Computed values

Task: estimate the r²SCAN result for Rb₂Tl₃NpO₆ in #12.
Answer: mean net atomic charge of Rb from Bader analysis 0.84 e, mean net atomic charge of Tl from Bader analysis 0.68 e, mean net atomic charge of Np from Bader analysis 2.86 e and mean net atomic charge of O from Bader analysis -1.10 e

Q: What does r²SCAN give for VCoNiGa in #119?
A: The density of states at the Fermi energy is 0.76 per eV per atom.

Q: What does r²SCAN give for CsGeB₃O₇ in #33?
A: The Vzz at the Cs nucleus is -4.93 ×10²¹ V/m², the asymmetry parameter of the electric field gradient at Cs is 0.36, the absolute value of the nuclear quadrupole coupling constant of cesium is 0.409 MHz, the highest Cs NQR frequency is 0.086 MHz, the Vzz at the Ge nucleus is -5.94 ×10²¹ V/m² and the asymmetry parameter of the electric field gradient at Ge is 0.74.

Task: estimate the r²SCAN result for Sr₂PdMoO₆ in #12.
Answer: shortest Mo–O distance 1.87 Å, shortest Pd–O distance 2.01 Å and shortest Sr–O distance 2.44 Å

Q: What does r²SCAN give for ZrTa₅Nb₄ in #123?
A: The ρ × λ (worst axis) is 14.4 ×10⁻¹⁶ Ω m².

Task: estimate the r²SCAN result for CaInAl in #187.
Answer: mean Bader atomic volume of calcium 14.9 Å3, mean Bader atomic volume of indium 36.1 Å3 and mean Bader atomic volume of aluminum 23.1 Å3

Task: estimate the r²SCAN result for K₃PtHS₂O₆Cl₂ in #36.
Answer: calculated direct gap Eg,dir with spin-orbit coupling included 3.42 eV

Task: estimate the HSE result for Ca₂Ir₄SnGe₃ in #115.
Answer: calculated energy band gap 0.00 eV